Computed values

C₄H₅N₃O₅ (space group P1̄); r2SCAN+D3(BJ); E_form: -0.52 eV per atom
MgCu₂WN₄ (space group I4̄2m), uniaxially strained by -3% along [100]; PBEsol+DMFT; largest long-lived d-shell local moment in the paramagnetic state: 0.025 μ_B; largest instantaneous d-electron local moment: 0.489 μ_B; m*/m_band: 1.014
Y₃AgO (space group P4/mbm); DFT (PBEsol); E_form: -1.34 eV per atom
Cs₂HI (space group P4/mbm), (001) biaxial strain, ε = +0.5%; MS2; volume per atom: 43.5 A^3/atom